First-principles data

Bi2NiPd (space group P-3m1, trigonal) by PBE => density of states N(E) averaged over approximately EF ± 0.2 eV 0.607 states/eV per atom, average Fermi velocity 6.434 10⁵ m/s
MoNbS4, isolated sheet, +1.5% uniaxial strain in its plane, at right angles to a shortest lattice vector by PBE => density of states N(E) averaged over approximately EF ± 0.2 eV 0.473 states/eV per atom